Calculated properties

| Formula | Symmetry | System | Theory | Remark | Result |
|---|---|---|---|---|---|
| Hf$_{0.5}$Zr$_{0.5}$O$_2$ in the tetragonal P42/nmc structure with Lu replacing 12.5% of the cations, charge-balanced by vacancies on 3.12% of the O sites | - | relaxed lattice parameters and positions (zero stress), one Hf$_{14}$Zr$_{14}$Lu$_4$O$_{62}$ SQS, no configurational averaging | HSE06 | not checked against measurements | calculated E$_g$ (counting any defect levels) 5.66 eV |
| reaction MoCp2* + O* → Mo(cyclo[CCHCHCHCH])(Cp)* + OH* on Mo(111) | - | - | rev-vdW-DF2 | this method missed its lab check | reaction barrier referenced to the separately adsorbed reactants 1.11 eV |
| pyrite-type RhSe$_2$ | No. 205 | r2SCAN-optimized geometry | LAK + Boltzmann transport with a constant mean free path | the same calculation in r2SCAN missed its lab check | 1/(e·abs(mean R$_H$)) at 295 K 2.62 ×10²² cm⁻³; μ$_{Hall}$/ℓ (T = 295 K, MFP ℓ in nm) 1.99 cm²/(V s) |
| the gas-phase dissociation MnMe2⁺ → MnMe⁺ + CH3 | - | - | ωB97M-V//ωB97X-D3(BJ) | not checked against measurements | 0 K dissociation energy 1.65 eV |
| GaSb | - | lanthanum on the gallium site | DD-RSH-CAM | - | nearest-neighbour La–Sb distance, charge state +2 3.09 Å; Δr(La) from the lattice site, q = +2 1.40 Å; nearest-neighbour La–Sb distance, charge state 0 2.97 Å; Δr(La) from the lattice site, q = 0 1.69 Å |
| wurtzite Zn$_{0.67}$Mg$_{0.33}$O with zirconium substituted on 4.17% of cation sites and a compensating cation-vacancy concentration of 4.17% of cation sites | - | relaxed lattice parameters and positions (zero stress), one Zn$_{28}$Mg$_{16}$Zr$_2$O$_{48}$ SQS, no configurational averaging | PBEsol | the same calculation in r2SCAN+rVV10 missed its lab check | ordinary component of the high-frequency dielectric tensor, E ⊥ c 3.97; ε$_∞$ parallel to c 4.10 |
| a-Al$_2$O$_3$ slab with 7.2 surface OH per nm² | - | reaction CoCp(CO)2 → Co(CO)2* + C5H5* (CoCp(CO)2 = dicarbonyl(cyclopentadienyl)cobalt), 1.11 nm² supercell, gas pressure 10 Pa | transition-state theory on ωB97M-V//r2SCAN+rVV10 | r2SCAN+rVV10 missed its lab check on sticking probabilities; a higher saddle may lie on the way; includes a surface proton's move; one patch of a glass that a learned potential made; other bonds change too; the product can fall back, so it assumes a further step that takes 1 s; the product is barely a minimum; the saddle covers only part of the step; the slab has a lower form; with estimated vibrations | log10(r$_{net}$ / s⁻¹) per site at 150 °C, competing reactions neglected -27.2; log10(r$_{net}$ / s⁻¹) per site at 250 °C, competing reactions neglected -24.8; log10(r$_{net}$ / s⁻¹) per site at 350 °C, competing reactions neglected -23.1; log10(r$_{net}$ / s⁻¹) per site at 450 °C, competing reactions neglected -21.8 |
| reaction Ni(EtCp)2(g) + 2 SiH4(g) → NiSi2(s) + 2 cyclo[C(CCH2)CHCHCHCH](g) + 7 H2(g) | - | - | optB88-vdW//rev-vdW-DF2 | this method missed its lab check, putting depositions too far uphill | electronic contribution to the reaction energy 4.00 eV; Δ$_r$G at 200 °C, p$_i$ = 1 bar for every gas -0.46 eV; Δ$_r$G at 300 °C, p$_i$ = 1 bar for every gas -1.21 eV; Δ$_r$G at 400 °C, p$_i$ = 1 bar for every gas -1.97 eV |
| Ti(HF)(NH)F$_3$ adsorbed on the N/Ti-terminated TiN(100) surface | - | - | rev-vdW-DF2 | some starts fell apart, so it may be short-lived | minimum adsorbate–surface Ti–N distance 1.95 Å; minimum Ti-Ti bond length between adsorbate and surface 2.81 Å; minimum adsorbate–surface F–Ti distance 2.07 Å; minimum adsorbate–surface N–Ti distance 2.05 Å; longest intra-adsorbate Ti-F bond length 2.24 Å; internal F-H bond length of the adsorbate 0.98 Å |
| reaction Ru(acac)2(CO)2* → Ru(CH3C(O)CHC(CH2)O)(acac)(CO)2* + H* on Ru(0001) precovered with 12.6 Si per nm² | - | 1.59 nm² cell, acac: acetylacetonate | optB88-vdW//rev-vdW-DF2 | the same calculation in rev-vdW-DF2 missed its lab check on clean surfaces' barriers; the surface itself rearranges; an adsorbed state may be short-lived; the layer has a lower arrangement that the search missed; the barrier may be far too high, as the path may not begin at the reactant's lowest pose; the layer rearranges into a lower form than its reference; the search may have missed a lower arrangement of the layer; only an estimate, as no saddle converged | barrier height from the adsorbed reactant to the transition state 0.72 eV |
| W | No. 229 | sheared along [11$\bar{1}$] on (123), cell otherwise free to relax | PBEsol | not checked against measurements | engineering shear strain γ$_m$ corresponding to the stress maximum 21 % |
| hydroxylated monoclinic ZrO2(-111), with 2.3 terminal OH, 2.3 bridging OH and 2.3 H2O per nm² | - | - | r2SCAN ΔSCF on r2SCAN+rVV10 geometries | its lab check passed, but had no case like this; its calibration, in a metal, may not carry over | Zr 3d5/2 binding energy (interior line, about 5 Å deep, referenced to the vacuum level, calibrated to one measured line) 186.20 eV |
| substitutional N on the O site in amorphous In-Zn-O (In:Zn = 2:1) | - | O site with bond lengths of 1.94, 2.03 Å (O–Zn) and 2.19, 2.20 Å (O–In) before defect formation, ε$_F$ at the CBM, μ = ½E(N$_2$) and ½E(O$_2$) | HSE06 | a learned potential made the glass; not checked against measurements, and a related check on crystals missed; a single hole may be bound too weakly; one site in one model | charged-state formation energy (q = 0) 4.80 eV |
| amorphous indium gallium zinc oxide with an atomic ratio of In:Ga:Zn = 5:1:3 | - | O atom (bonded to 3 In; 3.02 Å from the defect) at interstitial H (charge -1; as H on metal; nearest metals Zn at 1.7 Å, In at 1.7 Å, Zn at 2.5 Å, In at 3.1 Å and In at 3.3 Å) | LAK on r2SCAN geometries | such values missed their lab check; a learned potential made the glass; usually not the lowest form at this charge | ¹⁷O NMR quadrupolar coupling parameter C_Q 3.87 MHz |
| N vacancy close to the Si$_3$N$_4$/GaN interface for the two polar orientations of GaN | - | a-Si$_3$N$_4$/GaN(000$\bar{1}$) N-face, interface 2, 5.3 Å into the a-Si$_3$N$_4$, site bonded to 3 Si | r²SCAN | one site in one model; shallow levels aren't counted; includes a wider rearrangement of the stack; the defect moves or rebonds away from this site | lowest-energy charge state with the Fermi level at the GaN valence band edge 3 e; stable charge q at the GaN conduction-band edge Fermi level position -1 e |
| a-InZnO (In:Zn = 5:1) | - | Zn atom (neighbours O at 1.92, 1.93 and 1.95 Å; nearest metal In at 2.92 Å; 2.06 Å from the defect) at an O vacancy (charge +1; the missing O was bonded to 1 In and 2 Zn; nearest metals In at 1.7 Å, Zn at 2.1 Å, Zn at 2.7 Å, In at 3.6 Å and In at 3.6 Å) | LAK on r2SCAN geometries | a learned potential made the glass; this form is never the stable one in HSE06 | N$_s$↑ − N$_s$↓ in the atom's PAW sphere 0.006 electrons; spin-up minus spin-down p occupancy of the atom's PAW sphere 0.025 electrons; d component of the site-projected spin magnetisation (PAW sphere) 0.020 electrons |
| the gas-phase dissociative ionization e⁻ + Mo(CO)2(PH3) → Mo(CO)2⁺ + PH3 + 2 e⁻ | - | - | CCSD(T)//ωB97X-D3(BJ) | not checked against measurements; some of this molecule's thresholds have a large triples correction | reaction threshold energy from thermochemistry at 0 K 8.79 eV |
| α-quartz SiO2 | P3221 | B on Si's site next to P on Si's site, charge +1, spin 1/2, about C1 symmetry, nucleus: B with 4 O at 1.39 to 1.51 Å, part of the defect, 1.47 Å from the atom with the most spin | HSE06 | in a test radical the isotropic part was over 25% off the all-electron value | smallest-magnitude principal value of the ¹¹B hyperfine tensor -16.1 MHz; intermediate-magnitude principal value of A(¹¹B) -16.9 MHz; largest-magnitude principal value of A(¹¹B) -23.9 MHz; part of the ¹¹B hyperfine constant a$_{iso}$ due to core-electron spin polarization 1.96 MHz |
| additional La atom in phosphosilicate glass (PSG) containing one P atom for every eight Si atoms | - | total cell charge +2, mean over cells of the lowest-energy site | r²SCAN | this method missed its lab check; the glass is a bond-switching model; an electronic state is unsure | nearest-neighbor distance of La 2.22 Å |
| amorphous In-Ga-Zn oxide (In:Ga:Zn = 1:1:4) | - | In atom (bonded to 6 O at 2.09 to 2.41 Å), defect-free, quenched sample 2 | LAK on r2SCAN geometries | such values missed their lab check, which had only other elements; a learned potential made the glass | C_Q(¹¹⁵In) -112 MHz |
| a-InGaZnO$_4$ (low density, 5.53 g/cc) | - | O atom (bonded to 2 In and 3 Zn; 3.42 Å from the defect) at an O vacancy (charge 0; the missing O was bonded to 1 In, 1 Ga and 1 Zn; nearest metals Ga at 1.5 Å, Zn at 1.7 Å, In at 2.1 Å, Ga at 2.8 Å and Ga at 3.3 Å) | LAK on r2SCAN geometries | such values missed their lab check; a learned potential made the glass | ¹⁷O NMR quadrupolar coupling parameter C_Q -1.49 MHz |
| 4H-SiC | P63mc | F on C's site next to a vacancy of Si, 4H polytype, charge +1, spin 1, on the hexagonal site of Si and the quasi-cubic site of C, about Cs symmetry | DD-PBE0 on HSE06 geometries | - | total carbon spin population 1.87 electrons; total fluorine spin population 0.00 electrons; total silicon spin population 0.12 electrons |
| wurtzite GaN | - | (0001) film at -1% biaxial strain, uniform polarization reversal through the layered hexagonal structure | r²SCAN | not checked against measurements | energy barrier to polarisation reversal, ΔE$_b$ 628.0 meV per formula unit |
| Pca21-phase ZrO$_2$ with silicon on 3.12% of its cation sites and charge-uncompensated vacancies on 1.56% of its O sites | - | cell and ions relaxed to zero stress, single Zr$_{31}$SiO$_{63}$ SQS cell, single-domain state, 1 along the long axis, 3 along P measured from the fluorite phase | LDA | not checked against measurements | piezoelectric coefficient d$_{33}$ -4.6 pm/V; piezoelectric coefficient d$_{31}$ -0.3 pm/V; piezoelectric coefficient d$_{32}$ -2.2 pm/V; piezoelectric coefficient d$_{15}$ -2.0 pm/V; piezoelectric coefficient d$_{24}$ 10.7 pm/V; effective piezoelectric coefficient d33,f of a clamped film along c -5.48 pm/V |
| an isolated pair of neutral Cd and Hg atoms | - | lowest electronic state found, relative to the separate atoms | scalar-relativistic Hartree-Fock | not checked against measurements | interaction potential at an internuclear distance of 2.6 Å 0.979 eV; interaction potential at an internuclear distance of 2.8 Å 0.589 eV; interaction potential at an internuclear distance of 3 Å 0.371 eV |
| the reaction Rh(CH2CHCH2)3* + O* → Rh(CH2CHCH2)2* + CH2CH(CH2)O* on Rh(211) | - | - | harmonic transition-state theory on r2SCAN+rVV10//rev-vdW-DF2 | the same calculation in rev-vdW-DF2 missed its lab check on barriers; a much lower path may exist; only an estimate, as no saddle converged; the slab's lower magnetic state isn't used | base-10 logarithm of the per-site forward rate constant in s⁻¹ at 200 °C and unit coverages -0.2; base-10 logarithm of the per-site forward rate constant in s⁻¹ at 300 °C and unit coverages 2.2; base-10 logarithm of the per-site forward rate constant in s⁻¹ at 400 °C and unit coverages 3.8; log10 of the reverse reaction rate per site in s⁻¹ at unit coverages and 300 °C 3.9 |
| Zr adatom on the Al/Zr-terminated (10$\bar{1}$1) surface of P6/mmm Zr$_4$Al$_3$ | - | as-cleaved surface cell kept, top atoms shifted to the lowest minimum found | PBEsol | not checked against measurements; its lowest form is Zr on Al's site plus Al adatom | effective formation energy for the stoichiometric composition of the bulk at 300 °C, relative to that bulk 0.97 eV |
| isolated neutral Te–Tl atom pair | - | pair potential normalized to the Coulomb repulsion of the bare nuclei, lowest electronic state obtained | scalar-relativistic r2SCAN | not checked against measurements | screening function φ(0.9 Å) 0.00852; screening function φ(1 Å) 0.00601; screening function φ(1.1 Å) 0.00422 |
| MgO | Fm-3m | vacancy on O's site, neutral, 1e20 defects/cm³ | r2SCAN + T-matrix and Boltzmann transport | this method missed its lab check; the change in the bonds probably reaches beyond the atoms calculated; a lower structure may have been missed; this charge state may not be the stable one | lattice thermal conductivity reduction at room temperature 7.0 %; increase in inverse thermal conductivity at room temperature 1.4 m K/kW |
| amorphous In-Ga-Zn oxide (In:Ga:Zn = 2:1:2) | - | O atom (bonded to 3 In and 1 Zn; 2.54 Å from the defect) at interstitial H (charge -1; as H on metal; nearest metals Zn at 1.8 Å, In at 1.9 Å, Zn at 2.4 Å, In at 3.3 Å and Zn at 3.4 Å) | LAK on r2SCAN geometries | such values missed their lab check; a learned potential made the glass; usually not the lowest form at this charge | ¹⁷O NMR quadrupolar coupling parameter C_Q -3.81 MHz |
| single Sr atom on free-standing ML 1H-TaS$_2$ with one empty S column | - | - | RPBE on rev-vdW-DF2 geometries | the same calculation in r2SCAN+rVV10 missed its lab check; a lower state that displaces an atom of the sheet isn't counted | adsorption energy at the most stable site, relative to the isolated atom (positive = bound) 3.91 eV; energy at the most stable site relative to an adatom on the pristine sheet 0.20 eV |
| the reaction HCl* + O* → OH* + Cl* on Si-terminated tetragonal WSi2(112) | - | - | r2SCAN+rVV10//rev-vdW-DF2 | the same calculation in rev-vdW-DF2 missed its lab check; the surface itself rearranges; a lower minimum lies just before the saddle; the top lies below the separated reactants or products | reaction barrier referenced to the separately adsorbed reactants -0.02 eV |